{"compound": "Ba3Ti2O6", "space_group": "I4/mmm", "method": "r²SCAN", "unit cell dimension a [Å]": 3.988, "lattice parameter c [Å]": 21.73}
{"compound": "Ti₃W₄(0001) surface", "space_group": "#166", "system": "t_film = 12.7 Å", "method": "HSE12s", "remark": "doubtful: it includes the strain energy of another functional's geometry", "surface energy per unit area [J/m^2]": 3.49}
{"compound": "CuHfP2", "space_group": "P4/nmm", "system": "(101) surface, 9.9 Å film", "method": "HSEsol", "E_vac − EF [eV]": 5.12}
{"compound": "BaGaAl(100) surface", "space_group": "#129", "system": "t_film = 6.7 Å", "method": "SCAN+rVV10", "remark": "doubtful: it includes the strain energy of another functional's geometry", "surface energy per unit area [J/m^2]": 0.84}
{"compound": "SrAuZn₃(100) surface", "space_group": "#107", "system": "t_film = 8.5 Å", "method": "r²SCAN+SOC", "theoretical VBM–CBM gap [eV]": 0.00}
{"compound": "MnIn2HfO6", "space_group": "R3", "method": "MVS", "highest spin moment of any atom [μB]": 4.552}
{"compound": "HfTa₄Si₃(101) surface", "space_group": "#140", "system": "t_film = 11.3 Å", "method": "TM", "N(E) within ~0.2 eV of EF [states/eV per atom]": 0.655}
{"compound": "Cs₂CaF₄(001) surface", "space_group": "#139", "system": "t_film = 14.7 Å", "method": "DFT-LDA", "theoretical minimum vertical band gap [eV]": 5.371}
{"compound": "TaNi₄Ga(010) surface", "space_group": "#12", "system": "t_film = 15.5 Å", "method": "GGA-PBEsol", "surface energy per unit area [J/m^2]": 2.67}
{"compound": "Sn3AsTe2", "space_group": "C2/m", "system": "(001) surface, 13.1 Å film", "method": "GGA-PBEsol", "surface energy per unit area [J/m^2]": 0.27}
{"compound": "Mg₄ZrAg₅(110) surface", "space_group": "#123", "system": "t_film = 4.5 Å", "method": "r²SCAN", "surface energy per unit area [J/m^2]": 1.04}
{"compound": "MgBeSe2", "space_group": "Cm", "system": "(010) surface, 7.7 Å film", "method": "GGA-PBEsol", "EA [eV]": 3.17}
{"compound": "Cs₂NaFeH₆(112̄0) surface", "space_group": "#164", "system": "t_film = 6.2 Å", "method": "HSEsol", "magnetization M [μ_B/atom]": 0.10}
{"compound": "LiCaSb", "space_group": "Pnma", "system": "neutral Ca interstitial, 24-atom cell, from the pure elements", "method": "GGA-PBEsol", "remark": "doubtful", "E_form [eV]": 2.80}
{"compound": "B₅As₃Sb₂", "space_group": "#5", "method": "GGA-PBEsol", "speed of sound (longitudinal, polycrystalline) [km s⁻¹]": 6.863, "vt (polycrystal) [km s⁻¹]": 4.364, "elastic-constant Debye temperature TD [K]": 577.4}
{"compound": "Sr2BiF2", "space_group": "I4/mmm", "method": "PET-MAD-S 1.6 (machine-learned potential)", "C44 [GPa]": 26.54, "Poisson's ratio νH in the Hill approximation": 0.296, "speed of sound (longitudinal, polycrystalline) [km s⁻¹]": 3.552, "vt (polycrystal) [km s⁻¹]": 1.912, "elastic-constant Debye temperature TD [K]": 221.5}
{"compound": "Cs₂NaLiTeSe", "space_group": "#24", "method": "GGA-PBEsol", "static dielectric constant κ": 10.8}
{"compound": "MgPt₂Ga", "space_group": "#139", "system": "Li-on-Mg substitution (Li_Mg), 1/8 substitution", "method": "r²SCAN", "N(E) within ~0.4 eV of EF [states/eV per atom]": 0.219}
{"compound": "NbMoS4", "space_group": "Cm", "method": "r²SCAN+rVV10", "N(E) within ~0.2 eV of EF [states/eV per atom]": 0.461}
{"compound": "Pb5Sn3Te8", "space_group": "Cmmm", "system": "neutral Pb vacancy (site 1 of 3), 32-atom cell, from the pure elements", "method": "OFR2", "remark": "doubtful: it includes the strain energy of another functional's geometry", "E_form [eV]": 2.04}
{"compound": "CoCu₃Sn₆(001) surface", "space_group": "#14", "system": "t_film = 4.6 Å", "method": "r²SCAN", "N(E) within ~0.2 eV of EF [states/eV per atom]": 0.588}
{"compound": "Tb₂Co₂Al(100) surface", "space_group": "#71", "system": "t_film = 4.0 Å", "method": "GGA-PBEsol", "average nearest-neighbor distance [Å]": 2.445, "z_max − z_min of the slab's atomic positions [Å]": 2.736, "separation of the closest pair of atoms [Å]": 2.288}
{"compound": "iron monoboride", "space_group": "#63", "system": "Be-on-Fe substitution (Be_Fe), 1/12 substitution", "method": "HSE12", "N(E) within ~0.4 eV of EF [states/eV per atom]": 0.215, "spin polarization near EF [%]": -12.07, "net μ_spin per cell [μB]": 27.04, "highest spin moment of any atom [μB]": 2.827}
{"compound": "NbPd14Al", "space_group": "P4/mmm", "system": "neutral Nb-on-Pd antisite (site 1 of 5), 32-atom cell, from the pure elements", "method": "r²SCAN", "E_form [eV]": -2.17}
{"compound": "CoCr₂Se₄(110) surface", "space_group": "#12", "system": "t_film = 3.4 Å", "method": "HISS", "highest spin moment of any atom [μB]": 3.321}
{"compound": "BaRh₂Zn", "space_group": "#166", "system": "Ag-on-Rh substitution (Ag_Rh), 25% Ag doping", "method": "r²SCAN", "unit cell dimension a [Å]": 4.478, "lattice parameter c [Å]": 16.53, "average nearest-neighbor distance at the 7-coordinate dopant site [Å]": 2.767, "ΔV/V (per-atom volumes) [%]": 1.704}
{"compound": "SnSbTe3", "space_group": "P21/m", "system": "P substituting for Sb, 1 in 8", "method": "HISS", "N(E) within ~0.4 eV of EF [states/eV per atom]": 0.333}
{"compound": "tetragonal zircon bismuth vanadate", "system": "Br-on-O substitution (Br_O), 1/24 substitution", "method": "OFR2", "remark": "doubtful: it includes the strain energy of another functional's geometry", "substitution energy [eV]": 3.51}
{"compound": "Sc₃Ge₄", "space_group": "#63", "system": "neutral Ge vacancy (V_Ge) (next to 3 Ge and 6 Sc), 42-atom simulation cell", "method": "r²SCAN", "N(E) within ~0.4 eV of EF [states/eV per atom]": 0.397}
{"compound": "MgSc₂Pd₄Sn(112̄0) surface", "space_group": "#166", "system": "t_film = 4.6 Å", "method": "GGA-PBEsol", "surface energy per unit area [J/m^2]": 1.28}
{"compound": "MgGaNO", "space_group": "Pca21", "system": "(100) surface, 14.0 Å film", "method": "GGA-PBEsol", "theoretical minimum vertical band gap [eV]": 1.764}
{"compound": "HgZn5S5Se", "space_group": "P3m1", "method": "B1WC", "theoretical largest gap near EF [eV]": 1.954, "theoretical HOMO-LUMO energy gap ΔEHL [eV]": 1.954}